DFT results

At the LDA level, AsS [Fm-3m] (pressure: 4.5 GPa) (remark: doubtful: it includes the strain energy of another functional's geometry) shows an enthalpy difference with respect to the C2/c structure of 91.89 meV/atom.